DFT-PBEsol gives MgLu₃O (space group Pm-3m, no. 221) (remark: without LO-TO splitting) a highest optical phonon frequency at Γ of 382 cm⁻¹. WC gives Co₂NiAl (space group P4/mmm, no. 123) a total magnetic moment per atom of 0.7 Bohr magnetons per atom. DFT-r2SCAN gives stannite Cu₂CdGeSe₄ (space group I-42m, no. 121) (biaxially strained by -1.2% in the (001) plane) a volume of 23 A^3/atom. spline MEAM (force field) predicts that α-Ti (space group P6₃/mmc, no. 194) (-1% uniaxial strain parallel to [0001]) has a strain energy per atom of 0.797 meV atom⁻¹ and an axial stress under uniaxial loading (tensile positive) of -1.378 GPa. HSEsol predicts that Ca₄Mn₄Sn₃Ge (space group I4mm, no. 107) (keeping the Sr₄Mn₄Sn₃Ge lattice) has a D(E) averaged from about 0.4 eV below to about 0.4 eV above EF of 0.292 states/eV per atom, a spin polarization around the Fermi energy of -33.75 % and a largest on-site spin moment of 4.553 μB. DFT-PBEsol predicts that VRhSb (space group F-43m) (at 2.5 GPa) (remark: without LO-TO splitting) has a highest optical phonon frequency at Γ of 234 cm⁻¹. PET-OMat-S (machine-learned potential) gives TaMo₅ (space group Cmmm, no. 65) (under an applied pressure of 5 GPa) a volume of 16 A^3/atom. BEEF-vdW predicts that Nb₄GaSi (space group I422, no. 97) has a D(E) averaged from about 0.2 eV below to about 0.2 eV above EF of 0.696 states/eV per atom. DFT-r2SCAN gives Ta₂O₅ (space group Pmmn, no. 59) an a-axis length of 3.836 Å, a length of lattice vector b of 13.01 Å, a c-axis lattice parameter of 3.875 Å, a mass per unit volume of 7.590 g/cm3 and a d_max from O to its first coordination shell of 2.201 Å. Measurements on Ta2O5 (rhombic) find a density of 8.2 g/cm³. vdW-DF3-opt2 gives Pt₃Cu₂Ge (space group Cmmm, no. 65) a D(E) averaged from about 0.2 eV below to about 0.2 eV above EF of 0.315 states/eV per atom. DFT-HSE06 predicts that Ta2Ir (space group I4/mmm) has a volume of 17 A^3/atom. PET-OMat-S (machine-learned potential) gives SnGe₂ (space group P-3m1, no. 164) (biaxially strained by +1% in the (0001) plane) a volume of 28 A^3/atom.